Computed values

clean GaAs(001)-(2×4)β2, neutral Cd atom on Ga's site, 2.55 nm² slab cell | rev-vdW-DF2//r2SCAN+rVV10 (remark: r2SCAN+rVV10 missed its lab check; a carrier lies partly on the slab's underside; may include the trapping of the dopant's carrier) | segregation energy from the sixth atomic layer to the second atomic layer (a fourfold site), negative if favourable -0.08 eV | energy of segregation from the sixth to the second atomic layer at a threefold site, negative when favourable -0.30 eV | ΔE_seg (L6 → L4), <0 favourable -0.15 eV